{"compound": "Li4FeSbPo2O12", "space_group": "P1, #1", "method": "r²SCAN", "mean Bader atomic volume of lithium [Å³]": 3.0, "mean Bader atomic volume of iron [Å³]": 7.5, "mean Bader atomic volume of antimony [Å³]": 9.0, "mean Bader atomic volume of polonium [Å³]": 12.1, "mean Bader atomic volume of oxygen [Å³]": 13.5}
{"compound": "Ba4Zn3Ga5", "space_group": "P-6m2, #187", "method": "r²SCAN", "mean net atomic charge of Ba from Bader analysis [e]": 1.21, "mean net atomic charge of Zn from Bader analysis [e]": -0.46, "mean net atomic charge of Ga from Bader analysis [e]": -0.69}
{"compound": "Mn3Rh13", "space_group": "Amm2, #38", "method": "r²SCAN", "Mn–Rh nearest-neighbor distance [Å]": 2.67, "nearest-neighbour Rh–Rh distance [Å]": 2.67}
{"compound": "Ca2Ag4Zn3In", "space_group": "P-4m2, #115", "method": "r²SCAN", "perceptual lightness L*": 93, "CIELAB a*": -1, "color parameter b*": 5, "metric chroma C*ab": 5}
{"compound": "Zr5Sn", "space_group": "P-62m", "method": "r²SCAN", "mean Bader atomic volume of zirconium [Å³]": 21.6, "mean Bader atomic volume of tin [Å³]": 29.2}
{"compound": "C16H15BrN2O2", "space_group": "Cc, #9", "method": "r²SCAN+rVV10", "per-atom electron population of the occupied N(2p) states": 3.5, "nitrogen 2p band centre (filled states only, valence band top at zero) [eV]": -6.05, "per-atom electron population of the occupied Br(4p) states": 5.0, "bromine 4p band centre (filled states only, valence band top at zero) [eV]": -3.12}
{"compound": "RbScSnCl6", "space_group": "P312, #149", "method": "r²SCAN+rVV10", "per-atom electron population of the occupied Cl(3p) states": 5.5, "chlorine 3p band centre (filled states only, valence band top at zero) [eV]": -2.51}
{"compound": "Cm(SO4)F", "space_group": "Pnma", "method": "r²SCAN", "formation energy from the elements [eV/atom]": -2.62}
{"compound": "C12H16Br2O2", "space_group": "P-1, #2", "method": "r²SCAN+rVV10", "theoretical bandgap energy [eV]": 2.84}
{"compound": "Ba2Cu2ThTe5", "space_group": "C2/m, #12", "method": "r²SCAN+rVV10", "principal EFG component Vzz at the Ba site [×10²¹ V/m²]": 4.87, "(Vxx − Vyy)/Vzz at the Ba site": 0.17, "modulus of the barium nuclear quadrupole coupling e²Qq/h [MHz]": 27.8, "highest-frequency Ba NQR line [MHz]": 14.0, "principal EFG component Vzz at the Cu site [×10²¹ V/m²]": 1.02, "(Vxx − Vyy)/Vzz at the Cu site": 0.40}
{"compound": "Sr4GeAs4", "space_group": "P42/nmc", "method": "r²SCAN+rVV10", "formation energy from the elements [eV/atom]": -1.17}
{"compound": "C12H12B2N4", "space_group": "P21/c", "method": "r²SCAN+rVV10", "energy separation between the two highest valence bands [eV]": 0.00}
{"compound": "BaTa2F11", "space_group": "Ibam, #72", "method": "r²SCAN", "atomic volume [Å³/atom]": 16.9}
{"compound": "Na2Mg5(PO4)4", "space_group": "P-1, #2", "method": "r²SCAN", "energy separation between the two highest valence bands [eV]": 0.10}
{"compound": "La3Y2", "space_group": "R-3m", "method": "r²SCAN", "interband ε2 at 0.5 eV": 52, "interband ε2 at 0.75 eV": 42, "interband ε2 at 1 eV": 38, "interband ε2 at 1.25 eV": 33, "interband ε2 at 1.5 eV": 32, "interband ε2 at 2 eV": 24}
{"compound": "Fe13Ge3", "space_group": "Amm2, #38", "method": "r²SCAN", "formation energy from the elements [eV/atom]": -0.01}
{"compound": "Ti2Ni2Pt", "space_group": "P4/mbm, #127", "method": "r²SCAN", "Ti–Ni nearest-neighbor distance [Å]": 2.40, "Ni–Pt nearest-neighbor distance [Å]": 2.68}
{"compound": "HfMoO4", "space_group": "C2/m, #12", "method": "r²SCAN+U", "Néel temperature TN [K]": 63, "mean-field ordering temperature [K]": 163, "Weiss temperature θW [K]": 134}
{"compound": "KSrIrH6", "space_group": "F-43m, #216", "method": "r²SCAN", "principal EFG component Vzz at the K site [×10²¹ V/m²]": 0.00, "principal EFG component Vzz at the Sr site [×10²¹ V/m²]": 0.00, "principal EFG component Vzz at the Ir site [×10²¹ V/m²]": 0.00, "principal EFG component Vzz at the H site [×10²¹ V/m²]": 1.16, "(Vxx − Vyy)/Vzz at the H site": 0.07, "modulus of the hydrogen nuclear quadrupole coupling e²Qq/h [MHz]": 0.080}
{"compound": "LiAgSnCl4", "space_group": "Imma, #74", "method": "r²SCAN+rVV10", "chlorine 3p band centre (filled states only, valence band top at zero) [eV]": -2.86}
{"compound": "Ca2ScGaTe5", "space_group": "Cmc21, #36", "method": "r²SCAN+rVV10", "mh* (∥ a) [m₀]": 0.49, "hole eff. mass (c direction) [m₀]": 0.59, "mh* (∥ b) [m₀]": 0.96}
{"compound": "Na4MgNp3N8", "space_group": "R-3m", "method": "r²SCAN", "Np–N nearest-neighbor distance [Å]": 2.15, "Mg–N nearest-neighbor distance [Å]": 2.34, "Na–N nearest-neighbor distance [Å]": 2.53}
{"compound": "La4ZnGaO", "space_group": "Cmcm, #63", "method": "r²SCAN", "electronic density of states at the Fermi level N(EF) [per eV per atom]": 0.73}
{"compound": "SrAgGe2", "space_group": "P21/m", "method": "r²SCAN", "interband ε2 at 0.5 eV": 10, "interband ε2 at 0.75 eV": 11, "interband ε2 at 1 eV": 18, "interband ε2 at 1.25 eV": 17, "interband ε2 at 1.5 eV": 16, "interband ε2 at 2 eV": 13}